Simulation summary

ωB97M-V/SMD//B3LYP-D4 with 12 explicit outer waters run on aqueous [Ru(C6H6O7)(H2O)4]⁺ ion, octahedral, doublet, ligand bound by 1 alcohol O and 1 carboxyl O, protonated at carboxyl O ×2; ligand, in any protonation state: citrate finished: total outer-water charge (IAO) = 0.50 e